Crystal, System, Method, Remark, Result
amorphous 1:3:6 indium-gallium-zinc oxide, "O atom (bonded to 2 In and 2 Zn; 2.88 Å from the defect) at an O vacancy holding two H (charge 0; as two H on metals; the missing O was bonded to 3 In and 1 Zn; nearest metals Zn at 2.3 Å, In at 2.3 Å, In at 2.4 Å, In at 2.5 Å and In at 3.0 Å)", HSE06 on r2SCAN geometries, "such values missed their lab check; a learned potential made the glass; the sign means little, as η is near 1", NQCC C_Q for ¹⁷O -2.00 MHz
a-InGaO (In:Ga = 1:5), "O atom (bonded to 4 Ga at 1.92 to 2.10 Å), non-defective cell, melt-quench realization 7", r2SCAN with semicore states, such values missed their lab check; a learned potential made the glass, NQCC C_Q for ¹⁷O -2.90 MHz
a-InGaO (In:Ga = 2:1), "O atom (bonded to 2 In and 1 Ga; 3.21 Å from the defect) at interstitial H (charge -1; as a hydroxyl; nearest metals Ga at 2.3 Å, In at 2.4 Å, In at 2.5 Å, In at 2.7 Å and In at 2.8 Å)", DFT (r2SCAN), "such values missed their lab check; a learned potential made the glass; it may ionize in a larger cell; metals trap two of the electrons, and in HSE06 such forms are almost never as stable as charge +1", NQCC C_Q for ¹⁷O -3.52 MHz; electric field gradient asymmetry parameter 0.75
a-GaZnO (Ga:Zn = 1:5), "O atom (bonded to 1 Ga and 2 Zn; 2.75 Å from the defect) at interstitial H (charge -1; as a hydroxyl; nearest metals Zn at 2.4 Å, Ga at 2.4 Å, Zn at 2.5 Å, Zn at 2.7 Å and Zn at 2.7 Å)", DFT (r2SCAN), "such values missed their lab check; a learned potential made the glass; metals trap two of the electrons, and in HSE06 such forms are almost never as stable as charge +1; includes a lasting rearrangement of the glass; the sign means little, as η is near 1", NQCC C_Q for ¹⁷O -5.21 MHz; electric field gradient asymmetry parameter 0.94
a-GaZnO (Ga:Zn = 1:1), "O atom (bonded to 2 Ga and 1 Zn; 3.10 Å from the defect) at an O vacancy (charge +2; the missing O was bonded to 2 Ga and 2 Zn; nearest metals Ga at 1.8 Å, Ga at 2.0 Å, Zn at 2.1 Å, Zn at 2.6 Å and Zn at 3.4 Å)", LAK on r2SCAN geometries, such values missed their lab check; a learned potential made the glass, NQCC C_Q for ¹⁷O 4.29 MHz
amorphous 2:1:3 indium-gallium-zinc oxide, "O atom (bonded to 1 In and 3 Zn; 3.44 Å from the defect) at an O vacancy (charge +2; the missing O was bonded to 2 Ga and 2 Zn; nearest metals Ga at 2.1 Å, Zn at 2.2 Å, Zn at 2.4 Å, Ga at 2.4 Å and Zn at 3.2 Å)", HSE06 on r2SCAN geometries, "such values missed their lab check; a learned potential made the glass; the sign means little, as η is near 1", NQCC C_Q for ¹⁷O 1.26 MHz
a-InGaO (In:Ga = 3:1), "O atom (bonded to 2 In and 1 Ga at 1.81 to 2.13 Å), non-defective cell, melt-quench realization 7", r2SCAN with semicore states, such values missed their lab check; a learned potential made the glass, NQCC C_Q for ¹⁷O 4.96 MHz
a-InZnO (In:Zn = 1:5), "O atom (bonded to 4 Zn; 3.97 Å from the defect) at interstitial H (charge +1; as a hydroxyl; nearest metals Zn at 2.3 Å, Zn at 2.4 Å, Zn at 2.5 Å, Zn at 2.5 Å and Zn at 2.8 Å)", DFT (r2SCAN), such values missed their lab check; a learned potential made the glass, NQCC C_Q for ¹⁷O -3.03 MHz; electric field gradient asymmetry parameter 0.71
a-GaZnO (Ga:Zn = 5:1), "O atom (bonded to 2 Ga and 1 Zn; 3.40 Å from the defect) at interstitial H (charge -1; as H on metal; nearest metals Ga at 1.5 Å, Zn at 2.2 Å, Ga at 2.7 Å, Ga at 3.0 Å and Ga at 3.3 Å)", LAK on r2SCAN geometries, such values missed their lab check; a learned potential made the glass; usually not the lowest form at this charge; includes a lasting rearrangement of the glass, NQCC C_Q for ¹⁷O 4.69 MHz
a-GaZnO (Ga:Zn = 1:2), "O atom (bonded to 2 Ga and 2 Zn; 2.80 Å from the defect) at interstitial H (charge -1; as H on metal; nearest metals Zn at 1.7 Å, Ga at 1.7 Å, Zn at 2.7 Å, Zn at 3.0 Å and Zn at 3.1 Å)", HSE06 on r2SCAN geometries, such values missed their lab check; a learned potential made the glass; usually not the lowest form at this charge, NQCC C_Q for ¹⁷O -2.16 MHz
a-InZnO (In:Zn = 2:1), "O atom (bonded to 2 In and 2 Zn; 3.42 Å from the defect) at an O vacancy holding one H (charge +1; as H on metal; the missing O was bonded to 3 In; nearest metals In at 2.0 Å, In at 2.3 Å, In at 2.4 Å, In at 3.1 Å and In at 3.2 Å)", DFT (r2SCAN), such values missed their lab check; a learned potential made the glass; the structure isn't a minimum in HSE06, NQCC C_Q for ¹⁷O -1.90 MHz; electric field gradient asymmetry parameter 0.82
amorphous 4:1:1 indium-gallium-zinc oxide, "O atom (bonded to 3 In and 1 Ga; 2.87 Å from the defect) at an O vacancy (charge +2; the missing O was bonded to 3 In and 1 Ga; nearest metals Ga at 2.3 Å, In at 2.6 Å, In at 2.6 Å, In at 2.6 Å and Zn at 2.7 Å)", DFT (r2SCAN), "such values missed their lab check; a learned potential made the glass; the sign means little, as η is near 1", NQCC C_Q for ¹⁷O -1.60 MHz; electric field gradient asymmetry parameter 0.92
amorphous In-Ga-Zn oxide (In:Ga:Zn = 1:4:1), "O atom (bonded to 3 Ga; 2.78 Å from the defect) at an O vacancy (charge 0; the missing O was bonded to 3 Ga; nearest metals Ga at 1.5 Å, Ga at 1.6 Å, Ga at 2.6 Å, Ga at 3.5 Å and Zn at 3.5 Å)", HSE06 on r2SCAN geometries, such values missed their lab check; a learned potential made the glass, NQCC C_Q for ¹⁷O 6.16 MHz
In2O3 (amorphous), "O atom (bonded to 4 In; 1.74 Å from the defect) at interstitial H (charge +1; as a hydroxyl; nearest metals In at 2.6 Å, In at 2.6 Å, In at 2.6 Å, In at 2.7 Å and In at 2.8 Å)", HSE06 on r2SCAN geometries, such values missed their lab check; a learned potential made the glass, NQCC C_Q for ¹⁷O 2.66 MHz
amorphous In-Ga-Zn oxide (In:Ga:Zn = 5:1:3), "O atom (bonded to 2 In, 1 Ga and 1 Zn; 3.97 Å from the defect) at an O vacancy holding two H (charge +2; as one H on metal and a hydroxyl; the missing O was bonded to 2 In, 1 Ga and 1 Zn; nearest metals In at 2.2 Å, Zn at 2.2 Å, In at 2.3 Å, Ga at 2.3 Å and In at 3.4 Å)", DFT (r2SCAN), such values missed their lab check; a learned potential made the glass, NQCC C_Q for ¹⁷O 3.34 MHz; electric field gradient asymmetry parameter 0.80
amorphous 3:2:1 indium-gallium-zinc oxide, "O atom (bonded to 3 In; 3.66 Å from the defect) at an O vacancy (charge +2; the missing O was bonded to 4 In; nearest metals In at 2.3 Å, In at 2.5 Å, In at 2.6 Å, In at 2.9 Å and In at 3.2 Å)", DFT (r2SCAN), such values missed their lab check; a learned potential made the glass, NQCC C_Q for ¹⁷O 5.14 MHz; electric field gradient asymmetry parameter 0.29
a-InGaZnO4 (cooling rate 3 K/ps), "O atom (bonded to 2 Ga and 2 Zn at 1.88 to 2.09 Å), non-defective cell, melt-quench realization 6", LAK on r2SCAN geometries, such values missed their lab check; a learned potential made the glass, NQCC C_Q for ¹⁷O 1.72 MHz
amorphous In-Zn oxide (In:Zn = 1:1), "O atom (bonded to 3 In and 1 Zn; 3.05 Å from the defect) at an O vacancy holding one H (charge +1; as H on metal; the missing O was bonded to 2 In and 2 Zn; nearest metals Zn at 1.9 Å, In at 2.1 Å, Zn at 2.6 Å, In at 3.0 Å and In at 3.6 Å)", LAK on r2SCAN geometries, "such values missed their lab check; a learned potential made the glass; the sign means little, as η is near 1", NQCC C_Q for ¹⁷O 3.38 MHz
amorphous 3:1:1 indium-gallium-zinc oxide, "O atom (bonded to 2 In and 1 Ga; 3.39 Å from the defect) at an O vacancy holding two H (charge 0; as two H on metals; the missing O was bonded to 4 In; nearest metals In at 2.1 Å, In at 2.2 Å, In at 2.4 Å, In at 2.6 Å and In at 3.8 Å)", LAK on r2SCAN geometries, such values missed their lab check; a learned potential made the glass; the structure isn't a minimum in HSE06, NQCC C_Q for ¹⁷O 4.82 MHz
a-InZnO (In:Zn = 1:2), "O atom (bonded to 1 In and 4 Zn; 3.07 Å from the defect) at an O vacancy holding one H (charge +1; as H on metal; the missing O was bonded to 2 In and 2 Zn; nearest metals Zn at 1.9 Å, In at 2.1 Å, In at 2.2 Å, Zn at 2.7 Å and Zn at 3.4 Å)", HSE06 on r2SCAN geometries, "such values missed their lab check; a learned potential made the glass; includes a lasting rearrangement of the glass; the sign means little, as η is near 1", NQCC C_Q for ¹⁷O -1.43 MHz
amorphous 2:3:1 indium-gallium-zinc oxide, "O atom (bonded to 4 Ga; 2.67 Å from the defect) at an O vacancy holding one H (charge +1; as H on metal; the missing O was bonded to 1 In, 2 Ga and 1 Zn; nearest metals Ga at 2.0 Å, Zn at 2.1 Å, In at 2.3 Å, Ga at 2.4 Å and Ga at 3.4 Å)", LAK on r2SCAN geometries, such values missed their lab check; a learned potential made the glass; includes a lasting rearrangement of the glass, NQCC C_Q for ¹⁷O 4.63 MHz
a-GaZnO (Ga:Zn = 2:1), "O atom (bonded to 2 Ga and 1 Zn; 2.79 Å from the defect) at an O vacancy with one H 2.2 Å away (charge -1; as H on metal; the missing O was bonded to 2 Ga and 1 Zn; the metals nearest to the vacant site are Ga at 1.2 Å, Zn at 1.9 Å, Ga at 2.4 Å, Ga at 2.7 Å and Zn at 3.1 Å)", LAK on r2SCAN geometries, such values missed their lab check; a learned potential made the glass; metals trap two of the electrons, NQCC C_Q for ¹⁷O 5.61 MHz
amorphous 2:1:2 indium-gallium-zinc oxide, "O atom (bonded to 2 In and 1 Zn; 3.44 Å from the defect) at interstitial H (charge +1; as a hydroxyl; nearest metals Zn at 2.5 Å, In at 2.6 Å, In at 2.7 Å, Zn at 2.9 Å and In at 3.1 Å)", DFT (r2SCAN), such values missed their lab check; a learned potential made the glass, NQCC C_Q for ¹⁷O -3.58 MHz; electric field gradient asymmetry parameter 0.62
a-InZnO (In:Zn = 5:1), "O atom (bonded to 3 In and 1 Zn; 2.72 Å from the defect) at interstitial H (charge -1; as H on metal; nearest metals In at 1.9 Å, In at 2.0 Å, Zn at 2.7 Å, In at 3.2 Å and In at 3.4 Å)", LAK on r2SCAN geometries, such values missed their lab check; a learned potential made the glass; usually not the lowest form at this charge, NQCC C_Q for ¹⁷O 1.67 MHz
a-InZnO (In:Zn = 1:3), "O atom (bonded to 2 In and 1 Zn; 3.25 Å from the defect) at an O vacancy holding two H (charge 0; as two H on metals; the missing O was bonded to 3 In and 1 Zn; nearest metals In at 1.7 Å, Zn at 2.3 Å, In at 2.4 Å, In at 2.7 Å and In at 3.6 Å)", DFT (r2SCAN), such values missed their lab check; a learned potential made the glass, NQCC C_Q for ¹⁷O 4.83 MHz; electric field gradient asymmetry parameter 0.19
a-InGaO (In:Ga = 1:2), "O atom (bonded to 1 In and 2 Ga; 2.93 Å from the defect) at an O vacancy holding two H (charge 0; as two H on metals; the missing O was bonded to 2 Ga; nearest metals Ga at 1.7 Å, Ga at 1.9 Å, Ga at 2.6 Å, In at 3.4 Å and In at 3.5 Å)", DFT (r2SCAN), such values missed their lab check; a learned potential made the glass; includes a lasting rearrangement of the glass, NQCC C_Q for ¹⁷O 5.19 MHz; electric field gradient asymmetry parameter 0.57
amorphous 1:1:4 indium-gallium-zinc oxide, "O atom (bonded to 2 Ga and 2 Zn; to 2 Ga and 1 Zn without the defect; 2.56 Å from the defect) at an O vacancy holding one H (charge -1; as H on metal; the missing O was bonded to 2 Ga and 2 Zn; nearest metals Zn at 1.3 Å, Ga at 1.9 Å, Ga at 2.4 Å, Zn at 2.5 Å and Zn at 2.9 Å)", DFT (r2SCAN), "such values missed their lab check; a learned potential made the glass; metals trap two of the electrons, and in HSE06 such forms are almost never as stable as charge +1", NQCC C_Q for ¹⁷O 3.96 MHz; electric field gradient asymmetry parameter 0.17
amorphous 1:3:2 indium-gallium-zinc oxide, "O atom (bonded to 2 Ga and 1 Zn; 2.96 Å from the defect) at an O vacancy holding one H (charge +1; as H on metal; the missing O was bonded to 3 Ga; nearest metals Ga at 1.8 Å, Ga at 1.8 Å, Ga at 3.3 Å, Ga at 3.4 Å and Ga at 3.4 Å)", HSE06 on r2SCAN geometries, such values missed their lab check; a learned potential made the glass, NQCC C_Q for ¹⁷O 5.95 MHz